Computed values

According to HSE06 (relaxed in HSE06), the O2 interstitial in amorphous Ga-Zn oxide with a cation ratio of Ga:Zn = 2:1 (Fermi level at the conduction band minimum, against O2 gas) (remark: a learned potential made the glass; not checked against measurements, and a related check on crystals missed; without dispersion) has a σ(E_f) across void-adjacent sites for q = 0 of 0.34 eV, a σ(E_f) across void-adjacent sites for q = -1 of 0.33 eV and a σ(E_f) across void-adjacent sites for q = -2 of 0.50 eV.